Computed values

According to GGA-PBE, the (10-10) surface of wurtzite gallium phosphide (space group #186) (film thickness 10.1 Å) has an ionization energy of 5.26 eV. Experiment gives GaP (F-43m) an ionisation energy of 6 eV (approximate).
According to LAK, Bi substituting for Si (site 4 of 4) in Sn2Si4C5Ge (space group P3m1) (25% Bi) has an electronic density of states near the Fermi level (within about 0.4 eV) of 0.056 states/eV per atom.
At the MACE-MPA-0 (machine-learned potential) level, the (11-20) surface of Na<sub>6</sub>SbBi (space group #187) (film thickness 5.4 Å) shows a surface energy γ of 0.23 J/m2.
According to AM05, Ru substituting for Mn (site 1 of 2) in MgMn4O6 (space group P-1) (1 in 12) has a total spin moment per cell of 1 μ_B and a highest spin magnetic moment among all atomic sites of 4.240 μ_B.
According to HSE06 hybrid DFT, a neutral As vacancy (site 1 of 2) in Al4SbAs3 (space group P-42m) (under +1.5% of biaxial strain in the (001) plane, 64-atom cell) (remark: doubtful: the step to a band edge, which was taken from another method's bands, may not hold here) has a computed energy of the lowest unoccupied state relative to the highest occupied state of 0.051 eV.
According to r2SCAN+rVV10, the (010) surface of VCoCu (space group #44) (film thickness 10.5 Å) has a N(E<sub>F</sub>) of 1.019 states/eV per atom.
At the GGA-PBEsol level, SnGeO4 (space group Pmn21) shows a computed largest gap near E<sub>F</sub> of 0.675 eV and a computed energy of the lowest unoccupied state relative to the highest occupied state of 0.675 eV.
According to revPBE, the (11-20) surface of Pb2SSe (space group R-3m) (10.6 Å film) (remark: doubtful: it includes the strain energy of another functional's geometry) has a surface energy γ of 0.30 J/m2.
At the r2SCAN meta-GGA level, the (111) surface of lithium arsenide (Li<sub>3</sub>As) (space group #221) (film thickness 11.4 Å) shows an electronic density of states near the Fermi level (within about 0.2 eV) of 0.401 states/eV per atom.
According to GGA-PBEsol, the (010) surface of TiRuO4 (space group Cmmm) (6.6 Å film) (remark: doubtful) has a workfunction of 5.59 eV.
At the r2SCAN meta-GGA level, a nanosheet of antimony trisulfide (Sb<sub>2</sub>S<sub>3</sub>) (space group #12) (1L) shows a computed minimum direct band gap of 1.582 eV. Experiment gives bulk Sb2S3 (Pnma) a smallest direct gap of 1.72 eV (single crystal, optical absorption).
At the GGA-PBEsol level, ordered Ga<sub>0.125</sub>Al<sub>0.875</sub> (space group #65) shows an electronic density of states near the Fermi level (within about 0.4 eV) of 0.388 states/eV per atom.
According to SevenNet-l3i5 (machine-learned potential), the (111) surface of L12 AuCu<sub>3</sub> (space group #221) (film thickness 8.6 Å) has a surface energy γ of 1.12 J/m2.
According to r2SCAN+D3(BJ), a Si dopant on an Al site (SiAl) (site 2 of 3) in ordered Ga<sub>0.625</sub>Al<sub>0.375</sub>Se (space group #156) (1 of 12 replaced) has a substitution energy of 2.42 eV.
According to MACE-MPA-0+D3(BJ) (machine-learned potential), MgHg<sub>2</sub>Zn<sub>3</sub>O<sub>6</sub> (space group #5) has a V/N of 13.8 Å³/atom.
At the MACE-MPA-0 (machine-learned potential) level, neutral interstitial Mo (Mo<sub>i</sub>) in W<sub>3</sub>MoS<sub>2</sub>Se<sub>6</sub> (space group #8) (24-atom supercell, referenced to the pure elements) (remark: doubtful: it includes the strain energy of another functional's geometry) shows a formation enthalpy of 2.73 eV.